rev-vdW-DF2 run on Si on N's site in free-standing monolayer h-BN finished: q at EF = E_VBM + Eg/2 = 0.00 e
r2SCAN+rVV10 run on Sb substituting for Mo in free-standing monolayer 2H-MoTe₂ finished: q at EF = E_VBM + Eg/2 = 0.00 e
r2SCAN+rVV10 run on F on Se's site beside a vacancy of Se in the same plane in free-standing monolayer 2H-WSe2 finished: q at EF = E_VBM + Eg/2 = 0.00 e
r2SCAN+rVV10 run on In substituting for Mo in free-standing monolayer 2H-MoS₂ finished: q at EF = E_VBM + Eg/2 = 0.00 e
dielectric-dependent range-separated hybrid r2SCAN run on free-standing 1T-PtSe₂ monolayer with one Pt atom replaced by vanadium finished: q at EF = E_VBM + Eg/2 = 0.00 e, maximum stable charge state = 1 e, lowest stable charge state = -1 e
rev-vdW-DF2 run on an adatom of In on free-standing monolayer InSe finished: q at EF = E_VBM + Eg/2 = 1 e
dielectric-dependent range-separated hybrid r2SCAN run on lone Ti adatom on free-standing phosphorene-like (puckered) monolayer GeS finished: q at EF = E_VBM + Eg/2 = 0.00 e, maximum stable charge state = 2 e, lowest stable charge state = -1 e
rev-vdW-DF2 run on interstitial Se inside the layer in free-standing monolayer GaSe finished: q at EF = E_VBM + Eg/2 = 0.00 e
dielectric-dependent range-separated hybrid r2SCAN run on freestanding 1T-HfSe₂ monolayer with one Bi adatom finished: q at EF = E_VBM + Eg/2 = 1 e, maximum stable charge state = 2 e, lowest stable charge state = -1 e
rev-vdW-DF2 run on freestanding 1T-SnSe₂ monolayer with one Ti adatom finished: q at EF = E_VBM + Eg/2 = 1 e
HSE06 run on Al_Ga point defect in suspended monolayer GaTe finished: q at EF = E_VBM + Eg/2 = 0.00 e, only thermodynamically stable charge state = 0.00 e
r2SCAN+rVV10 run on single Mo atom adsorbed on a suspended 2H-WS₂ monolayer finished: q at EF = E_VBM + Eg/2 = 1 e